Calculated properties

r2SCAN+U+rVV10 gives KCuMnBr$_{5}$ (#15) a mean Bader charge (K) of 0.86 e, a mean Bader charge (Cu) of 0.79 e, a mean Bader charge (Mn) of 1.37 e and a mean Bader charge (Br) of -0.60 e. r2SCAN meta-GGA gives YbCmS$_{3}$ (#63) a mean Bader basin volume (Yb) of 14.2 Å³, a mean Bader basin volume (Cm) of 19.3 Å³ and a mean Bader basin volume (S) of 27.0 Å³. r2SCAN+rVV10 gives CaMgSbI (#166) a mean electron mass of 0.39 m_e. r2SCAN meta-GGA predicts that Zr$_{6}$Fe$_{7}$Al$_{16}$ (#225) (remark: metallic, and in good metals electrons carry most of the heat) has a bulk over shear modulus of 1.50, a longitudinal sound speed of 6.75 km/s, a transverse sound speed of 4.01 km/s, a mean sound speed of 4.44 km/s, a Debye temperature of 531 K and a minimum lattice thermal conductivity of 1.3 W/(m K). r2SCAN+rVV10 gives TiCuBi (#51) an interband ε2 (0.5 eV) of 30, an interband ε2 (0.75 eV) of 23, an interband ε2 (1 eV) of 21, an interband ε2 (1.25 eV) of 23, an interband ε2 (1.5 eV) of 26 and an interband ε2 (2 eV) of 19. r2SCAN+rVV10 shifted to the HSE06 gap gives Cl₄I₂Rb₂Th (I4/mmm) a refractive index at 589 nm (across c) of 1.80 and a refractive index at 589 nm (along c) of 1.87. r2SCAN+rVV10 shifted to the HSE06 gap predicts that CsRb$_{3}$K$_{2}$I$_{6}$ (#12) has an onset of direct absorption at 1 per μm of 4.94 eV, a computed onset above band gap of 0.02 eV, an onset of direct absorption at 10 per μm of 5.70 eV, a direct absorption at 589 nm of 0.00 per μm and an efficiency of an ideal solar cell 0.5 μm thick by direct absorption of 0.0 %. r2SCAN meta-GGA predicts that Hf4GeSi (I422) has a mean interband ε2 from 800 to 2500 nm of 24.